Computed values

Formula  Symmetry  Theory  Hole mass (harmonic mean over directions) [m_e]  Shear modulus (Hill average) [GPa]  Young's modulus (Hill average) [GPa]  Poisson's ratio (Hill average)  Vickers hardness (empirical estimate) [GPa]
Al2PAs  Pmn2_1  r2SCAN meta-GGA  0.457  48.29  121.3  0.256  7.291